## Ac<sub>2</sub>PI (space group R-3m)
r2SCAN results
atomic volume: 35.0 Å³/atom

## In<sub>3</sub>Zr (space group Pm-3m)
r2SCAN results
minimum over directions of the r2SCAN phonon-limited resistivity ρ at room temperature: 21.13 μΩ-cm
ρ<sub>max</sub>/ρ<sub>min</sub> over crystal directions in r2SCAN: 1
phonon contribution to the resistivity at 77 K (Ziman formula, r2SCAN meta-GGA): 4.40 μΩ-cm
phonon-limited temperature coefficient of resistivity α (r2SCAN, 300 K): 0.34 % per K
Drude relaxation time at room temperature (r2SCAN): 5.4 fs
ħω_p (r²SCAN): 6.57 eV